Computed values

We ran MACE-MPA-0 (machine-learned potential) on tetragonal Ni4Cd3Al (space group I4/mmm, #139) and found that its bulk modulus K is 117 GPa. We ran DFT (PBEsol) on rhombohedral Na3LuCl6 (space group R-3, #148) and found that its bulk modulus K is 23 GPa.